{"compound": "OH-terminated α-cristobalite SiO₂(101) bearing 4.9 single Si–OH groups per square nanometer", "system": "O atom (in C10H12HfLaO3; bonded to H and Hf; accepting an H bond from O) of the adsorbed product of the step Hf-O-H* + LaCp3 → Hf-O-La(C5H5)2* + CpH (earlier: HfCl4 binds at O-H and loses Cl as HCl, then H2O replaces the grafted group's Cl with OH, releasing HCl (three times)), coverage 0.61 per nm²", "method": "PBEsol ΔSCF on r2SCAN+rVV10 geometries", "remark": "its lab check passed, but had no case like this; the product may have lower forms", "core-level O 1s binding energy (from the vacuum level of the adsorbate-free surface, calibrated to one measured line) [eV]": 537.68, "core-level O 1s binding-energy shift (relative to the substrate's own line) [eV]": -0.26}
{"compound": "B-Ta₂O₅", "system": "Ga replacing Ta", "method": "DD-RSH-CAM", "remark": "a further charge may be stable", "highest stable charge [e]": 0.00, "lowest stable charge [e]": -2}
{"compound": "bare Ru(0001)", "system": "reaction MoO2Cl2 → MoOCl2* + O* at a full inhibitor layer of acetic acid (bound by AcOH → C2H3O2* + ½ H2; 7.6 per nm²), less one molecule per cell,, 1.57 nm² cell, gas at 10 Pa", "method": "transition-state theory on rev-vdW-DF2//r2SCAN+rVV10", "remark": "not checked against measurements; an unconfirmed saddle; the adsorbed precursor is ionized, so this holds only at about one per cell; the product can fall back, so it assumes a further step that takes 1 s; with estimated vibrations", "log10 of the net rate per site in s⁻¹, ignoring competing reactions (250 °C)": -14.4, "log10 of the net rate per site in s⁻¹, ignoring competing reactions (400 °C)": -14.2, "log10 of the net rate per site in s⁻¹, ignoring competing reactions (550 °C)": -14.0}
{"compound": "θ-CuAl₂ symmetric tilt grain boundary (101)[010] with substitutional Mg on Al sites", "system": "4.34 solute atoms per nm²", "method": "DFT-r2SCAN", "remark": "a lower structure of the clean boundary exists", "shortest Mg-Cu distance [Å]": 2.62, "shortest Mg-Al distance [Å]": 2.92, "Bader charge of the Mg solute [e]": 1.57, "expansion normal to the boundary, relative to the clean one [Å]": 0.13}